Calculated properties

crystal & space group & system & method & remark & result \\
\hline
AlN(10-10), with one OH on each top Al and one H on each top N & - & etch step *Al + *NH2 + HCl(g) → *Al-Cl + NH3(g) (HCl turning NH2 into NH3; once the site has reacted with 1 HCl), 0.93 nm² cell & RPBE//r²SCAN+rVV10 & not checked against measurements; a better way to the gas may need less; includes a rearrangement after desorption; includes the relief of any strain from the step before; other bonds change too; the surface is metastable, as it has a lower form & desorption energy E_des of the volatile product -0.15 eV \\
surface-chlorinated rutile-type TiO2(110) with Cl areal densities of 2.6 nm⁻² (terminal) and 2.6 nm⁻² (bridging) & - & etch step *TiCl + HF(g) → *TiCl-F + H (on 1 O) (HF splitting its H-F bond), 1.15 nm² cell & r²SCAN+rVV10 & includes the strain of a crowded layer; sensitive to the slab's thickness; the saddle covers only a later part of the step; the saddle may be that of another motion & titanium-fluorine distance in the transition-state geometry, for the bond that forms 2.25 Å; F-H separation at the saddle point (bond broken in the reaction) 0.94 Å; ω_imag at the TS, lower bound on its absolute value 285 1/cm \\
hexagonal gallium nitride & - & point defect Cl_i, charge +1, no free-carrier scattering, 1e20 defects/cm³ & PBEsol (partly with r²SCAN force constants) + T-matrix and Boltzmann transport & the same calculation in r2SCAN missed its lab check on dopants that give free carriers; the defect's scattering is probably a little low & average phonon-defect scattering rate at 1 THz 1.1 ns⁻¹; average phonon-defect scattering rate at 1.5 THz 12 ns⁻¹; average phonon-defect scattering rate at 2 THz 120 ns⁻¹; average phonon-defect scattering rate at 3 THz 69 ns⁻¹; average phonon-defect scattering rate at 4 THz 86 ns⁻¹; average phonon-defect scattering rate at 6 THz 84 ns⁻¹ \\
one B atom on free-standing pristine monolayer 1H-WSe2 & - & - & RPBE-D3(0) on r²SCAN+rVV10 geometries & r2SCAN+rVV10 missed the one such barrier measured; bonds of the sheet break open; the top is no saddle, but the path's highest minimum; partly strain, at r2SCAN+rVV10's lattice constant & energy at the translocation transition state referenced to the gas-phase atom -2.09 eV \\
Pt(111)-(2×2) with 0.25 ML of O in fcc sites & - & C atom (in C9H9O3Ru; bonded to O and Ru) of the adsorbed product of the step Ru(dmbd)(CO)3 → C9H9O3Ru* + H* (Ru(dmbd)(CO)3 dissociates at a C-H bond of one of the diene's methyls; dmbd = 2,3-dimethylbutadiene), coverage 0.94 per nm² & RPBE ΔSCF on r²SCAN+rVV10 geometries & not checked against measurements; the program warned about the relaxation's electronic state; the product may have lower forms & chemical shift ΔE_b of the C 1s photoelectron line, aligned to vacuum by adding the pre-adsorption work function and referred to C attached to O and Ru in gas-phase Ru(dmbd)(CO)3 -0.98 eV \\
atomic O adsorbed on Mo(110) precovered with 1.1 PhMe per nm² & - & 1.75 nm² cell & RPBE//rev-vdW-DF2 & the same calculation in rev-vdW-DF2 missed its lab check on clean surfaces & formation energy ΔE_f with respect to gaseous H2O and H2 -1.36 eV \\
O on C's site with added H near the interface of nitrided SiO2 on the polar faces of 4H-SiC & - & 3.3 Å into the 4H-SiC from interface 1, the Si face, (0001), of 4H-SiC against nitrided SiO2 & HSE06 hybrid DFT & one site in one model & integrated spin density in charge state -1 0.00 μB \\
bare β-Ga2O3(010) & - & O atom (in OH; bonded to H, and to 2 Ga of the surface) of the adsorbed product of the step H2O → OH* + H* (H2O dissociates at a bond to H), coverage 0.73 per nm² & r²SCAN on r²SCAN+rVV10 geometries & the surface is metastable, as it has a lower form; the product may have lower forms & net Bader charge of the oxygen atom in the ground state -1.27 e; Bader charge of O with the core hole (hole charge included) -0.80 e; adsorbate's uptake of Bader electrons in response to core ionisation (overstates the charge transfer) 0.36 \\
a 2-atom Pd cluster on bare TaC(100) & - & lowest form found, unreacted with the surface & r²SCAN+rVV10 & this method missed its lab check; this method wrongly makes the bulk metal magnetic & formation energy per atom with respect to bulk metal 0.52 eV \\
dimolybdenum carbide & Pbcn & K solute, rich limits set by the pure elements or spontaneous vacancies, ignoring other compounds & RPBE on r²SCAN geometries & the same calculation in r2SCAN missed its lab check & equilibrium activation energy Q for diffusion via Mo vacancies in the Mo-rich limit, measured from its lowest-energy site 4.54 eV; C-rich equilibrium activation enthalpy of diffusion via V_Mo, with its most stable site as the zero of energy 4.26 eV \\
reaction ScCp3* → ScCp2* + (Cp)* on Al/Sc-terminated Al3Sc(111) precovered with 15.3 Al per nm² & - & 2.03 nm² cell & optB88-vdW//rev-vdW-DF2 & the same calculation in rev-vdW-DF2 missed its lab check on clean surfaces' barriers; the surface itself rearranges; the layer rearranges into a higher form than its reference, and a lower one may exist; only an estimate, as no saddle converged & forward barrier E_a,fwd, referenced to the adsorbed reactant 0.60 eV; E_a,app (from the gas-phase reactant) -0.73 eV \\
splitting of surface-bound CH3CH(CH3)OH into surface-bound CH3CH(CH2)OH and one H adatom on Ru(0001) with C6H5C2H5 preadsorbed at an areal density of 1.3 nm⁻² & - & 1.59 nm² cell, PhEt: ethylbenzene & optB88-vdW//rev-vdW-DF2 & the same calculation in rev-vdW-DF2 missed its lab check on clean surfaces' barriers; any barrier to entering the layer is left out & E_a,app (from the gas-phase reactant) -0.04 eV \\
amorphous SiO2 with a surface OH density of 4.1 nm⁻² & - & band of the twist of CH2 bonded to two C (one mode per cell) at the reacting site after the step O-H* + O-Si(nPr)Cl2* → (O)2Si(nPr)Cl* + HCl (earlier: Si(nPr)Cl3 binds at O-H and loses Cl as HCl), 1.5 nm² cell & r²SCAN+rVV10 & such values missed their lab check in r2SCAN+rVV10; one small patch, and a learned potential made the glass; the product may have lower forms & harm. freq. 1344 1/cm; harmonic vibrational frequency upon H-to-D isotopic substitution 982 1/cm \\
gas-phase abstraction Mo(N(CH3)2)4 + CH3 → Mo(CH3NCH2)(N(CH3)2)3 + CH4 & - & - & transition-state theory with Eckart tunneling on ωB97M-V//ωB97X-D3(BJ) & not checked against measurements; overstated, as the saddle lies below the reactants & common logarithm of the limiting high-pressure reaction probability per collision at 100 °C -6.4; common logarithm of the limiting high-pressure reaction probability per collision at 200 °C -6.2; common logarithm of the limiting high-pressure reaction probability per collision at 300 °C -6.0; common logarithm of the limiting high-pressure reaction probability per collision at 400 °C -5.9 \\
reaction Al(CH3)2Cl* → Al(CH3)Cl* + CH3* on Al/Ni-terminated NiAl(110) precovered with 3.2 CH2CHCH2 per nm² & - & 0.94 nm² cell & harmonic transition-state theory on RPBE//rev-vdW-DF2 & the barrier may be too high, as the path starts above the reactants' lowest state; the saddle has no imaginary mode on a rigid slab; may be too fast, as any rise to the separated fragments isn't counted; the reactant is unbound in this method, so this means little & log10 of the forward rate constant in s⁻¹ at 200 °C 4.8; log10 of the forward rate constant in s⁻¹ at 300 °C 6.1; log10 of the forward rate constant in s⁻¹ at 400 °C 7.0 \\
rutile tin dioxide & P4_2/mnm & N_O-Zn_Sn pair, charge 0, spin 1/2, about C1 symmetry, nucleus: Sn with 5 O at 2.02 to 2.11 Å and 1 N at 2.16 Å, 2.16 Å from the atom with the most spin & PBEsol on HSE06 geometries & - & integrated spin magnetization in the atom's Voronoi volume -0.003 electrons \\
free-standing HfO2 slab (parent phase: polar orthorhombic Pca21, orientation: (111), cation layers: 6) & - & polar axis c, with 1 × (OH⁻ added on the positive face and H⁺ added on the negative face), doped with 1 Ti for Hf per 45 Å² cell, dopants in the outermost cation layer at the polarization's positive face & LDA on r²SCAN+rVV10 geometries & not checked against measurements; sensitive to the arrangement of H & change in vacuum-level discontinuity on dopant incorporation (surface with positive polarization charge minus surface with negative polarization charge) 0.02 eV \\
4H-silicon carbide & P6_3mc & Mg_Si-O_C pair, in its lowest form at each charge & HSE06 hybrid DFT & not checked against measurements & relaxation volume (charge state -1, electron reservoir at the VBM) 7.3 Å3; relaxation volume in charge state -1 with the Fermi level at the conduction band minimum 6.9 Å3; linear strain dependence of the formation energy under in-plane biaxial tension on (001), defect charge -1, Fermi level pinned at the valence band edge -108 meV/%; dE_f/dε for uniaxial stress ∥ [100] (ε > 0 in tension, q = -1, E_F = E_VBM, min. over orientations) -52 meV/%; upper limit over orientations of the formation energy vs. tensile strain slope, uniaxial stress along [100], charge -1, Fermi energy at the valence band edge -24 meV/% \\
beta-Si3N4 (0001) surface, 6.0 NH2/nm² + 6.0 NH/nm² & - & reaction N-SiCl3* + NH2 → N-SiCl2(NH2)* + Cl (ligand's substitution by a radical; following N-H* + SiCl4 → N-SiCl3* + HCl; the grafted Si is bonded to one NH of the surface), 1.50 nm² cell & rev-vdW-DF2//r²SCAN+rVV10 & not checked against measurements & ΔE_rxn from the separated reactants to the separated products 0.03 eV; reaction energy at the most stable site found, from separated reactants to separated products -0.03 eV; reaction energy excluding product desorption (separated reactants to adsorbed products) -1.58 eV; desorption energy E_des (gaseous product) 1.61 eV \\
hydroxylated monoclinic HfO2(001), with 7.6 bridging OH per nm² & - & C atom (bonded to H and 2 O) of intact adsorbed HCOOH, coverage 0.95 per nm² & HSE06 ΔSCF on r²SCAN+rVV10 geometries & not checked against measurements; at best metastable, as a reacted form is lower; less sure, as electrons probably drifted into a level that the hole pulls down & C 1s core-level shift relative to C bonded to H and 2 O in gas-phase HCOOH -0.97 eV \\
amorphous 3:1:2 indium-gallium-zinc oxide & - & Zn atom (bonded to 4 O; 2.73 Å from the defect) at an O vacancy (charge +2; the missing O was bonded to 2 In and 1 Zn; nearest metals Zn at 2.2 Å, In at 2.3 Å, In at 2.4 Å, Zn at 2.7 Å and In at 3.0 Å) & r2SCAN meta-GGA & such values missed their lab check; a learned potential made the glass; includes a lasting rearrangement of the glass; the sign means little, as η is near 1 & electric quadrupole interaction constant C_Q(⁶⁷Zn) -13.1 MHz; η (EFG) 0.90 \\
InGaZnO4 & P2/m & Al on Ga's site next to a vacancy of Ga, Ga and Zn ordered in rows, charge -3, C1 symmetry, local vibrational mode: the highest of 2 found about its light atoms, mainly a stretch of O-Al & HSE06 at r²SCAN's lattice & its lab check passed, but had no case like this & harm. freq. 822 1/cm \\
oxygen interstitial close to the amorphous HfO2/amorphous InGa3Zn2O8 interface & - & 0.1 Å into the amorphous HfO2 from interface 2, bonded to 1 Hf + 2 O at charge +2, bonded to 2 Hf + 1 In at charge -2 & HSE06 hybrid DFT & one site in one model; not converged with the cell's size; this method missed its lab check; includes rebonding & offset ΔQ of the potential energy minima in the configuration coordinate diagram, 0/-2 23.3 amu^½ Å \\
isolated Pt atom adsorbed at the B-type ledge of Zr(0001) (triangular microfacet geometry) & - & - & transition-state theory on r²SCAN+rVV10 with PBEsol's prefactor & this method missed its lab check on barriers; the slab's magnetism may be an artefact & single-path rate of terrace migration by hopping at 25 °C 4.8e+07 s⁻¹; single-path rate of terrace migration by hopping at 100 °C 4.2e+08 s⁻¹; single-path rate of terrace migration by hopping at 250 °C 5e+09 s⁻¹; single-path rate of terrace migration by hopping at 400 °C 2e+10 s⁻¹ \\
layered hexagonal (held flat) AlN with Be on 25% of the cation sites and Ge on 25% of the cation sites & - & stress-free, one quasi-random Al24Be12Ge12N48 cell & DFT (PBEsol) & not checked against measurements & unit-cell edge length a 3.186 Å; c lattice parameter 4.384 Å \\
tetragonal (P42/nmc) HfO2 with La on 12.5% of the cation sites, Si on 6.25% of the cation sites and compensating vacancies on 3.12% of the O sites & - & stress-free, one quasi-random Hf26La4Si2O62 cell & r²SCAN+rVV10 & this method missed its lab check; the tetragonal cell is distorted, and is tetragonal only on average & one third of the trace of the static dielectric tensor at fixed strain 25.3; minimum principal value of the static relative permittivity tensor at fixed strain 23.2; intermediate principal static dielectric constant at constant strain 25.6; greatest principal value of the static relative permittivity tensor at zero strain change 27.2 \\
gaseous P(SiH3)3 & - & name: tris(silyl)phosphine & binary-encounter-Bethe (BEB) theory on G0W0 levels//ωB97X-D3(BJ) & not checked against measurements & electron energy E_max at peak ionization cross section 58 eV \\
lone Mn ad-atom on Fe(100) & - & - & transition-state theory on RPBE & the same calculation in r2SCAN+rVV10 missed its lab check on barriers; functionals disagree on its spin; the prefactor is assumed, and may be tenfold off & per-path rate constant for adatom exchange with a surface atom at 25 °C 830000 s⁻¹; per-path rate constant for adatom exchange with a surface atom at 100 °C 1.6e+07 s⁻¹; per-path rate constant for adatom exchange with a surface atom at 250 °C 4.6e+08 s⁻¹; per-path rate constant for adatom exchange with a surface atom at 400 °C 3e+09 s⁻¹ \\
bare Rh(111) & - & reaction OMe* → H2C=O* + H* (ligand's decomposition on a metal; following MeOH → OMe* + H), 0.99 nm² cell & r²SCAN+rVV10 & r2SCAN+rVV10's magnetism here may be an artefact & TS bond length of the C–H bond that is cleaved 1.49 Å; ν_i(TS), lower bound 787 1/cm \\
amorphous 1:3:2 indium-gallium-zinc oxide & - & O atom (bonded to 1 Ga and 2 Zn at 1.82 to 1.99 Å) (the higher in coupling of 2 such), defect-free, quenched sample 6 & r²SCAN with semicore states & such values missed their lab check; a learned potential made the glass & NQCC C_Q for ¹⁷O 4.37 MHz \\
the reaction SiH2Cl2* → SiHCl2* + H* on Si-terminated NbSi2(10-12) precovered with 6.5 Br per nm² & - & 1.53 nm² cell & harmonic transition-state theory on r²SCAN+rVV10//rev-vdW-DF2 & the same calculation in rev-vdW-DF2 missed its lab check on clean surfaces' barriers; the surface itself rearranges; an adsorbed state may be short-lived; the layer rearranges into a higher form than its reference, and a lower one may exist & log10 of the forward rate constant in s⁻¹ at 200 °C -1.8; log10 of the forward rate constant in s⁻¹ at 300 °C 0.5; log10 of the forward rate constant in s⁻¹ at 400 °C 2.1 \\
tantalum disilicide & P6_222 & substrate-free layer, 1.61 nm thick, parallel to the (10-10) plane, 23 atomic layers, both faces Si-terminated and cut 0.66 Å above the next Si layer, 300 K, current along [1-210], by projection on atomic spheres & r2SCAN meta-GGA & - & proportion of the total ballistic conductance G_bal in atomic plane 19 from the top (a plane of silicon) 1.3 %; proportion of the total ballistic conductance G_bal in atomic plane 20 from the top (a plane of silicon) 1.0 %; proportion of the total ballistic conductance G_bal in atomic plane 21 from the top (a plane of tantalum) 15.1 %; proportion of the total ballistic conductance G_bal in atomic plane 22 from the top (a plane of silicon) 1.2 %; proportion of the total ballistic conductance G_bal in atomic plane 23 from the top (a plane of silicon) 5.7 % \\